Task: estimate the rev-vdW-DF2//r2SCAN+rVV10 result for Ir(111) + 11.8 O/nm² (adsorbed on the bare surface) (0.76 nm^2 surface supercell) (remark: a rebuilt layer, which a real surface needn't reach; r2SCAN+rVV10 missed its lab check on level shifts).
Answer: E_vac − E_F 6.50 eV and work function change upon surface modification 0.73 eV